{"formula": "otherwise clean GaAs(001)-β2(2×4)", "case": "reaction PH2* → PH* + H* (decomposition of an adsorbed fragment; the group's H moves to a surface As atom that is three or more bonds from its site, and its P atom bonds to a surface Ga atom that is two bonds from its site) at a threefold atom at the trench's edge and the dimer atom that it bears (Ga-PH2 and As-H), 2.55 nm² cell", "xc": "RPBE//r2SCAN+rVV10", "remark": "not checked against measurements", "energy of reaction [eV]": 0.89}
{"formula": "surface reaction AlH(CH3)2(ads) + IrCl(CO)3(ads) → AlH(CH3)2Cl(ads) + Ir(CO)3(ads) on Al/Ir-terminated IrAl(110)", "xc": "rev-vdW-DF2", "remark": "this method puts whole depositions too far uphill; a bond is so stretched that an adsorbate may be little more than its pieces", "reaction energy E_rxn, non-interacting separate adsorbates [eV]": -0.82}
{"formula": "borosilicate glass with four B to 15 Si (modelled as Si30B8O72)", "case": "reaction Si-O + HF → Si-F + H-O of one molecule with one Si-O bond, at one 1.62 Å bond picked for a low transition state, with the attacked Si bonded to 4 O, and the leaving O to 2 Si at an angle of 130° to the bond", "xc": "rev-vdW-DF2 on r2SCAN+rVV10 geometries", "remark": "the same calculation in r2SCAN+rVV10 missed its lab check on reaction energies; the glass is a bond-switching model; the attacked bond doesn't fully break", "overall reaction energy from the free gas molecule and guest-free glass to the product (negative if downhill) [eV]": 0.21}
{"formula": "bare Ru(0001) slab", "case": "reaction HfCp(NMe2)3 → C11H22HfN3* + H* (by C-H scission; HfCp(NMe2)3 = (cyclopentadienyl)tris(dimethylamido)hafnium) at a full inhibitor layer of HCOOH (bound by HCOOH → CHO2* + ½ H2; 7.6 per nm²), less one molecule per cell,, surface cell area 1.57 nm²", "xc": "rev-vdW-DF2//r2SCAN+rVV10", "remark": "not checked against measurements; a product has no bond to the surface, and might desorb; the inhibitors move aside, over an unknown barrier", "energy of the adsorbed products relative to the separated reactants [eV]": -0.01}
{"formula": "non-crystalline Si3N4 with 4.3 surface NH2 and 4.3 surface NH per square nanometer", "case": "reaction MoF6 → MoF5* + F* (opening one of the surface's Si-N bonds), surface cell area 1.16 nm²", "xc": "r2SCAN+rVV10", "remark": "not checked against measurements; its edge-sharing tetrahedra may be unusually reactive; one patch of a glass that a learned potential made; the slab has a lower form", "energy of the adsorbed products relative to the separated reactants [eV]": -1.85}
{"formula": "H atom transfer from adsorbed CH3N(CH2)CH2 to the Al-terminated RuAl(100) surface, leaving CH3N(CH)CH2*", "xc": "optB88-vdW//rev-vdW-DF2", "remark": "not checked against measurements", "reaction energy E_rxn, non-interacting separate adsorbates [eV]": 0.65}
{"formula": "reaction Ti(HN(CH3)2)(N(CH3)2)2(NH2)(Cp)* → Ti(N(CH3)2)2(NH2)(Cp)* + HN(CH3)2* on N/Ti-terminated TiN(100)", "xc": "RPBE//rev-vdW-DF2", "remark": "this method puts whole depositions too far uphill", "reaction energy E_rxn, non-interacting separate adsorbates [eV]": -1.41}
{"formula": "SiHCl3* → SiCl3* + H* on Mo(110)", "xc": "r2SCAN+rVV10//rev-vdW-DF2", "remark": "not checked against measurements", "reaction energy E_rxn, non-interacting separate adsorbates [eV]": -2.22}